First-principles data

| crystal | system | method | remark | result |
|---|---|---|---|---|
| amorphous SiO2 with 4.1 OH/nm² | reaction O-H* + MoO2Cl2 → O-MoO2Cl* + HCl at a full inhibitor layer of 2,2,6,6-tetramethyl-3,5-heptanedione (enol) (bound by Hthd + OH* → C11H19O2* + H2O; 1.4 per nm²), 1.45 nm² cell, gas at 10 Pa | transition-state theory on r2SCAN+rVV10 | not checked against measurements; one patch of a glass that a learned potential made; the reference layer relaxed to a lower form; the slab has a lower form; with estimated vibrations | Arrhenius parameter Ea for the rate constant from the adsorbed state at 400 °C 0.81 eV; log10(ν / s⁻¹) of the reaction out of the adsorbed state at 400 °C 13.2; base-10 logarithm of the unimolecular rate constant from the adsorbed state in s⁻¹ at 400 °C 7.2; log10(k_−1/s⁻¹) for the reverse step at 400 °C 10.5; Arrhenius desorption energy E_des of the gaseous product, T = 400 °C 0.34 eV; log10 of the pre-exponential factor for product desorption in s⁻¹ at 400 °C 15.3 |
| bare W(110) | reaction Mo(CO)6 → Mo(CO)5* + CO* at a full inhibitor layer of butyltrihydroxysilane (bound by Si(nBu)(OH)3 → SiC4H11O3* + ½ H2; 5.4 per nm²), less one molecule per cell,, 1.48 nm² cell, gas at 10 Pa | transition-state theory on r2SCAN+rVV10 | not checked against measurements; from a constrained structure, not a true saddle; the inhibitors move aside, over an unknown barrier; the reference layer relaxed to a lower form; with estimated vibrations | Arrhenius parameter Ea for the rate constant from the adsorbed state at 250 °C 1.54 eV; log10(ν / s⁻¹) of the reaction out of the adsorbed state at 250 °C 10.0; base-10 logarithm of the unimolecular rate constant from the adsorbed state in s⁻¹ at 250 °C -4.8; log10 of the forward rate per site in s⁻¹ at 250 °C, ignoring the reverse reaction -12.5 |
| pristine Ru(0001) | reaction Hf(NMe2)4 → C8H23HfN4* + H* (by C-H scission; Hf(NMe2)4 = tetrakis(dimethylamido)hafnium) at a full inhibitor layer of 1,3-dimethylimidazol-2-ylidene (bound by IMe → C5H7N2* + ½ H2; 3.8 per nm²), less one molecule per cell,, 1.57 nm² cell, gas at 10 Pa | transition-state theory on optB88-vdW//r2SCAN+rVV10 | not checked against measurements; with estimated vibrations | Arrhenius parameter Ea for the rate constant from the adsorbed state at 250 °C 1.28 eV; base-10 logarithm of the unimolecular rate constant from the adsorbed state in s⁻¹ at 250 °C -3.7; log10(k_−1/s⁻¹) for the reverse step at 250 °C 4.8; log10 of the reaction probability at 250 °C -12.1 |
| amorphous Si3N4 with surface densities of 4.3 NH2 and 4.3 NH per nm² | reaction N-H* + AlCl3 → N-AlCl2* + HCl, 1.16 nm² cell, gas at 10 Pa | transition-state theory on ωB97M-V//r2SCAN+rVV10 | r2SCAN+rVV10 missed its lab check on sticking probabilities; its edge-sharing tetrahedra may be unusually reactive; one patch of a glass that a learned potential made; the slab has a lower form | Arrhenius parameter Ea for the rate constant from the adsorbed state at 250 °C 1.12 eV; base-10 logarithm of the unimolecular rate constant from the adsorbed state in s⁻¹ at 250 °C 1.6; log10 of the reaction probability at 250 °C 0.0 |
| amorphous Al2O3 with 7.2 OH/nm² | reaction [C6H6N]* + WF6 → F* + [C6H6N]WF5 at a full inhibitor layer of aniline (bound by aniline + OH* → C6H6N* + H2O; 4.5 per nm²), less one molecule per cell,, 1.11 nm² cell, gas at 10 Pa | transition-state theory on HSE06-D3(BJ)//r2SCAN+rVV10 | not checked against measurements; from a constrained structure, not a true saddle; one patch of a glass that a learned potential made; the slab has a lower form; with estimated vibrations | Arrhenius parameter Ea for the rate constant from the adsorbed state at 400 °C 1.62 eV; base-10 logarithm of the unimolecular rate constant from the adsorbed state in s⁻¹ at 400 °C 1.1; log10 of the reaction probability at 400 °C -11.9 |